| Compound | Case | Functional | Result |
|---|---|---|---|
| gaseous La(OH)(OEt)2⁺ | doublet, cation of: diethoxo(hydroxo)lanthanum | ωB97X-D3(BJ) | charge on the La atom from Hirshfeld population analysis (HPA) 1.17 e; Hirshfeld charge of the hydroxo ligand -0.28 e; least positive Hirshfeld charge on one ethoxo ligand -0.21 e; most positive Hirshfeld charge on one ethoxo ligand 0.32 e; Hirshfeld N_α − N_β for the La atom 0.01; unpaired spin population on the hydroxyl ligand from Hirshfeld analysis 0.01 |
| gaseous LaCp2(SH)⁻ | doublet, anion of: bis(cyclopentadienyl)(sulfanyl)lanthanum | ωB97X-D3(BJ) | charge on the La atom from Hirshfeld population analysis (HPA) 0.25 e; least positive Hirshfeld charge on one cyclopentadienyl ligand -0.43 e; most positive Hirshfeld charge on one cyclopentadienyl ligand -0.41 e; sum of Hirshfeld atomic charges over the SH fragment -0.41 e; Hirshfeld N_α − N_β for the La atom 0.77; lowest Hirshfeld spin population on one cyclopentadienyl ligand 0.10 |